Computed values

Crystal	System	Functional	new Ga-Ge bond length in the product [Å]	new Ga-H bond length in the product [Å]
2×1-reconstructed silicon (001) surface passivated with hydrogen	reaction GaCH3(g) + H* → GaH(CH3)* (insertion in a surface bond) at a surface Ge atom next to Ge, lateral cell size 2.36 nm²	r²SCAN+rVV10	2.43	1.56